When a nanosheet of ordered SnS0.25Se0.5Te0.25 [Pm] (number of layers: 1) is calculated with rev-vdW-DF2 (remark: doubtful), the electron affinity χ is 3.82 eV.
We ran optB86b-vdW on a nanosheet of Sc2SeTe2 [R-3m] (number of layers: 1) and found that its electron affinity χ is 5.09 eV.
When the ZrMgN2(11-20) surface [R-3m] (9.7-Å-thick slab) is calculated with HSE06 hybrid DFT, the electron affinity χ is 2.18 eV.
When the ordered Cd0.5Hg0.5Se0.5Te0.5(11-20) surface [R3m] (6.7-Å-thick slab) is calculated with DFT (PBEsol), the electron affinity χ is 4.12 eV.
We ran DFT (PBE) on the ordered In0.4Ga0.2Al0.4Sb(11-20) surface [R3m] (9.0-Å-thick slab) and found that its electron affinity χ is 3.90 eV.
When the (111) surface of cubic Ag2O [Pn-3m] (5.6 Å film) is calculated with DFT-LDA, the electron affinity χ is 5.24 eV.
We ran HSE06@PBE on the (010) surface of LiBO2 [P21/c] (10.9 Å film) and found that its electron affinity χ is 0.87 eV.
We ran PBE+D4 on the (110) surface of HgZnO2 [Cmmm] (6.1 Å film) and found that its electron affinity χ is 5.35 eV.